Simulation summary

[ωB97M-V//ωB97X-D3(BJ)] gas-phase dissociative ionization e⁻ + TaCl2(NMe2) → TaCl2 + NMe2⁺ (rearranged) + 2 e⁻ (remark: not checked against measurements; a ground state's spin is unsure; spin-contaminated): thermochemical threshold energy at 0 K = 9.86 eV
[r²SCAN-D4//ωB97X-D3(BJ)] the gas-phase dissociative electron attachment e⁻ + Zr(OMe)4(NCMe) → Zr(OMe)4⁻ + MeCN, NCMe: acetonitrile (remark: not checked against measurements): thermochemical threshold energy at 0 K = 0.66 eV
[CCSD(T)//ωB97X-D3(BJ)] the gas-phase dissociative electron attachment e⁻ + ZrCl3(NCO) → ZrCl3⁻ + NCO (remark: not checked against measurements; a ground state's spin is unsure): thermochemical threshold energy at 0 K = 3.61 eV
[B2GP-PLYP-D3(BJ)//ωB97X-D3(BJ)] gas-phase dissociative electron attachment e⁻ + Ni(dmae)2 → Ni(dmae)⁻ + dmae, dmae: 2-dimethylaminoethoxo (remark: not checked against measurements; a ground state's spin is unsure; an electronic state is unsure): thermochemical threshold energy at 0 K = 4.81 eV
[ωB97M-V//ωB97X-D3(BJ)] gas-phase ion-pair formation e⁻ + NMe2Pr → nPr⁻ + NMe2⁺ (rearranged) + e⁻, parent molecule: N,N-dimethylpropylamine (remark: not checked against measurements): thermochemical threshold energy at 0 K = 9.10 eV
[ωB97M-V//ωB97X-D3(BJ)] gas-phase dissociative electron attachment e⁻ + AlCl2(hmds) → AlCl(hmds) + Cl⁻, hmds: bis(trimethylsilyl)amido (remark: not checked against measurements): thermochemical threshold energy at 0 K = 1.66 eV
[CCSD(T)//ωB97X-D3(BJ)] gas-phase dissociative ionization e⁻ + ZrCl3(OEt) → ZrCl3 + OEt⁺ (rearranged) + 2 e⁻ (remark: not checked against measurements): thermochemical threshold energy at 0 K = 11.46 eV
[B2GP-PLYP-D3(BJ)//ωB97X-D3(BJ)] the gas-phase dissociative ionization e⁻ + YCp2(SiH3) → YCp2 + SiH3⁺ + 2 e⁻ (remark: not checked against measurements): thermochemical threshold energy at 0 K = 10.88 eV
[CCSD(T)//ωB97X-D3(BJ)] F⁻ production by DEA to gas-phase SF5Br with SF4Br as the neutral fragment (remark: not checked against measurements; a species has a lower, rearranged form): thermochemical threshold energy at 0 K = 1.04 eV
[B2GP-PLYP-D3(BJ)//ωB97X-D3(BJ)] gas-phase dissociative electron attachment e⁻ + Ge(MeCp)2 → Ge(MeCp)⁻ (rearranged) + MeCp (remark: not checked against measurements): thermochemical threshold energy at 0 K = 2.29 eV
[CCSD(T)//ωB97X-D3(BJ)] gas-phase ion-pair formation e⁻ + SiCl3(NHtBu) → SiCl2(NHtBu)⁺ + Cl⁻ + e⁻ (remark: not checked against measurements): thermochemical threshold energy at 0 K = 7.85 eV
[B2GP-PLYP-D3(BJ)//ωB97X-D3(BJ)] gas-phase dissociative ionization e⁻ + Co(vtms)(CO)2(NO) → Co(CO)2(NO)⁺ + SiMe3(vinyl) + 2 e⁻, vtms: vinyltrimethylsilane (remark: not checked against measurements): thermochemical threshold energy at 0 K = 8.67 eV
[CCSD(T)//ωB97X-D3(BJ)] the gas-phase dissociative ionization e⁻ + GeMe3(NSi2H6) → GeMe2(NSi2H6)⁺ + CH3 + 2 e⁻ (remark: not checked against measurements): thermochemical threshold energy at 0 K = 9.54 eV
[CCSD(T)//ωB97X-D3(BJ)] gas-phase dissociative ionization e⁻ + VHEt3 → VHEt2 + C2H5⁺ + 2 e⁻ (remark: not checked against measurements; some of this molecule's thresholds have a large triples correction): thermochemical threshold energy at 0 K = 10.05 eV
[CCSD(T)//ωB97X-D3(BJ)] gas-phase ion-pair formation e⁻ + SiMe3(CH2tBu) → SiMe2(CH2tBu)⁺ + CH3⁻ + e⁻ (remark: not checked against measurements): thermochemical threshold energy at 0 K = 9.80 eV
[r²SCAN-D4//ωB97X-D3(BJ)] the gas-phase dissociative electron attachment e⁻ + MoF5(hmds) → MoF4(hmds)⁻ + F, hmds: bis(trimethylsilyl)amido (remark: not checked against measurements): thermochemical threshold energy at 0 K = 1.41 eV